Within r2SCAN+D3(BJ), C28H12F4N4O2S2 (space group P-1) (at 4 GPa) (remark: without LO-TO splitting) is found to have a highest zone-center phonon of 3239 cm⁻¹. Within rVV10, C5H5BrNO4Re (space group P-1, no. 2) (pressure: 2 GPa) (remark: without LO-TO splitting) is found to have a highest zone-center phonon of 3248 cm⁻¹. Within PET-MAD-S 1.6 (machine-learned potential), RbMgAuTe2 (space group I-4m2, no. 119) (remark: without LO-TO splitting) is found to have a highest zone-center phonon of 252 cm⁻¹. ZrVCu2Si4 (space group P4mm) was studied in DFT (r2SCAN) (remark: without LO-TO splitting), where its highest zone-center phonon equals 379 cm⁻¹. Ca2LaInCu2Se6 (space group Pm, no. 6) was studied in SevenNet-l3i5 (machine-learned potential) (remark: without LO-TO splitting), where its highest zone-center phonon equals 186 cm⁻¹. Mg2HfIn (space group P4/mmm) was studied in MACE-MPA-0 (machine-learned potential) (remark: without LO-TO splitting), where its highest zone-center phonon equals 248 cm⁻¹. Ba2CoPO6 (space group Fm-3m, no. 225) was studied in MACE-MPA-0 (machine-learned potential) (remark: without LO-TO splitting), where its highest zone-center phonon equals 619 cm⁻¹. Within DFT (r2SCAN), zavaritskite (bismuth oxide fluoride) (remark: without LO-TO splitting) is found to have a highest zone-center phonon of 476 cm⁻¹. CdZnSSe (space group R3m, no. 160) was studied in DFT (PBEsol) (remark: without LO-TO splitting), where its highest zone-center phonon equals 299 cm⁻¹. Within PET-OMAD-S (machine-learned potential), Mg2PbZnTe4 (space group Cm) (remark: without LO-TO splitting) is found to have a highest zone-center phonon of 257 cm⁻¹. CdPb5S2Se4 (space group P1, no. 1) was studied in PET-MAD-S 1.6 (machine-learned potential) (remark: without LO-TO splitting), where its highest zone-center phonon equals 194 cm⁻¹. Within PET-OMat-S (machine-learned potential), Sr2Pt3CdSb4 (space group P-4m2, no. 115) (remark: without LO-TO splitting) is found to have a highest zone-center phonon of 172 cm⁻¹.